Simulation summary

Crystal	Space group	Case	Method	Remark	Result
Ca2PtH4 (calcium platinum hydride)	I4/mmm	-	mBEEF	-	calculated smallest direct gap 0.727 eV
ScNiAs (scandium nickel arsenide)	F-43m	-1.5% biaxial strain in the (001) plane	PBEsol+DMFT	-	calculated band gap Eg 0.36 eV
Sr2Li3Al4Si (strontium lithium aluminum silicide)	P-4m2	-	DFT-r2SCAN	-	formation energy -0.15 eV per atom
BiNbO4	C2/c	-	HSE06+BSE	-	n at 589 nm including e–h interaction 2.712
Ag4InBi3Sb4 (silver indium bismuth antimonide)	Pm	-	DFT-PBEsol	-	ρ_calc 9.525 g/cc; average nearest-neighbor distance 2.962 Å; lattice parameter along the a axis 7.106 Å; cell length b 5.724 Å; unit cell dimension c 7.117 Å; conventional unit cell angle β 90.94 deg
Al4GeSiO10	Amm2	-	SevenNet-0+D3(BJ) (machine-learned potential)	-	Voigt–Reuss–Hill shear modulus 105.3 GPa; Hill Young's modulus EH 270.5 GPa; ν (Hill average) 0.284; longitudinal sound velocity vl (polycrystalline) 9.390 km/s; S-wave velocity of the polycrystalline material 5.156 km/s; Debye temperature ΘD from the average sound velocity 803.5 K
Zn2GeSiN4	I-42m	-3% uniaxial strain along [001], other dimensions held	DFT-r2SCAN	-	calculated band gap Eg 2.46 eV
Mg4O3F2	C2/m	-	HLE17	-	me* 0.47 mₑ
ordered Ga0.5Al0.5P0.5As0.5	R3m	-1% uniaxial strain along [0001]	DFT-r2SCAN	-	lattice parameter along the a axis 3.943 Å; unit cell dimension c 19.09 Å; ρ_calc 3.927 g/cc; average nearest-neighbor distance 2.381 Å; d_min(As–first shell) 2.422 Å; d_max from As to its first coordination shell 2.440 Å
TiWSi2O8	Imm2	-	DFT-HSE06	-	total magnetic moment per atom 0.00 μ_B/atom
NbReS3Se	P3m1	-	r2SCAN+D3(BJ)	-	minimum optical phonon frequency ω_min at the Γ point (imaginary modes negative) 28.91 cm^-1
CaZnPH	R-3m	-	PET-MAD-S 1.6 (machine-learned potential)	without LO-TO splitting	maximum zone-center phonon frequency (no LO-TO splitting) 1241 cm^-1
FeCo5Ge2 (iron cobalt germanide)	I4/mmm	-	MACE-MPA-0 (machine-learned potential)	-	bulk elastic modulus 195 GPa
Y2In2S (yttrium indium sulfide)	R-3m	-	HISS	-	DOS within ~0.2 eV of EF 0.474 states/eV per atom
ordered Mg0.25Zn0.75Se	Pm	-	PET-OMat-S (machine-learned potential)	-	minimum optical phonon frequency ω_min at the Γ point (imaginary modes negative) 50.89 cm^-1
ordered Cd0.8Zn0.2Te	R3m	-	MACE-MPA-0+D3(BJ) (machine-learned potential)	without LO-TO splitting	maximum zone-center phonon frequency (no LO-TO splitting) 177 cm^-1
LaRh2Zn3	P6/mmm	-	DFT-HSE06	-	minimum optical phonon frequency ω_min at the Γ point (imaginary modes negative) 88.46 cm^-1
In5GaP2Sb4	Cm	-	PET-MAD-S 1.6 (machine-learned potential)	-	volume 30.6 Å3/atom
Hf2VSi2Ge	Cmmm	-	DFT-HSE06	-	minimum optical phonon frequency ω_min at the Γ point (imaginary modes negative) 18.90 cm^-1
PtPd2Si2 (platinum palladium silicide)	P4/mbm	-	DFT-PBEsol	-	second-order elastic constant C33 199.8 GPa; second-order elastic constant C44 57.24 GPa; ν (Hill average) 0.399; longitudinal sound velocity vl (polycrystalline) 4.848 km/s; S-wave velocity of the polycrystalline material 1.986 km/s; Debye temperature ΘD from the average sound velocity 277.2 K
Cs2AuI (cesium gold iodide)	R3m	-	DFT-HSE06	-	volume 55.5 Å3/atom
BaTa2F6 (barium tantalum fluoride)	P-31m	-	DFT-PBEsol	-	calculated smallest direct gap 0.489 eV
Mg2ZrAu4Ge	P4/mmm	-	DFT-HSE06	without LO-TO splitting	maximum zone-center phonon frequency (no LO-TO splitting) 267 cm^-1
Zr2In intermetallic	P63/mmc	-	DFT-PBEsol	-	DOS within ~0.2 eV of EF 1.083 states/eV per atom; Voigt–Reuss–Hill shear modulus 50.85 GPa; Hill Young's modulus EH 131.9 GPa; second-order elastic constant C11 182.2 GPa; second-order elastic constant C12 97.09 GPa; second-order elastic constant C13 51.59 GPa